Simulation summary

At the r²SCAN with HSE06's shift level, amorphous 60.4HfO<sub>2</sub>·30.2TiO<sub>2</sub>·4.2Nb<sub>2</sub>O<sub>5</sub>·5.2GeO<sub>2</sub> (remark: a learned potential made the glass) shows a calculated Tauc-plot optical bandgap of 4.29 eV and an index of refraction at 633 nm of 2.180.

At the r²SCAN with HSE06's shift level, amorphous 83.7HfO<sub>2</sub>·16.3Nb<sub>2</sub>O<sub>5</sub> (remark: a learned potential made the glass) shows a calculated Tauc-plot optical bandgap of 4.34 eV and an index of refraction at 633 nm of 2.137.

According to r²SCAN with HSE06's shift, a-Ge<sub>17</sub>Si<sub>29</sub>Te<sub>54</sub> (remark: a learned potential made the glass; this method failed a lab check: Tauc gap, between like materials) has a calculated Tauc-plot optical bandgap of 0.914 eV.

At the r²SCAN with HSE06's shift level, amorphous 45Ta<sub>2</sub>O<sub>5</sub>·45Y<sub>2</sub>O<sub>3</sub>·10Al<sub>2</sub>O<sub>3</sub> (remark: a learned potential made the glass) shows a calculated Tauc-plot optical bandgap of 4.92 eV and an index of refraction at 633 nm of 2.033.

At the r²SCAN with HSE06's shift level, a-Ge<sub>27</sub>Sb<sub>22</sub>Te<sub>9</sub>Se<sub>42</sub> (remark: a learned potential made the glass; this method failed a lab check: Tauc gap, between like materials) shows a calculated Tauc-plot optical bandgap of 0.755 eV.

According to r²SCAN with HSE06's shift, amorphous Hf71Si29 oxide (remark: a learned potential made the glass) has a calculated Tauc-plot optical bandgap of 5.80 eV and an index of refraction at 633 nm of 1.914.

According to r²SCAN with HSE06's shift, amorphous 41.8Al<sub>2</sub>O<sub>3</sub>·39.7HfO<sub>2</sub>·18.4ZrO<sub>2</sub> (remark: a learned potential made the glass) has a calculated Tauc-plot optical bandgap of 5.55 eV and an index of refraction at 633 nm of 1.900.

According to r²SCAN with HSE06's shift, amorphous 62.5MgO·25Al<sub>2</sub>O<sub>3</sub>·12.5SiO<sub>2</sub> (remark: a learned potential made the glass) has a calculated Tauc-plot optical bandgap of 5.01 eV and an index of refraction at 633 nm of 1.655.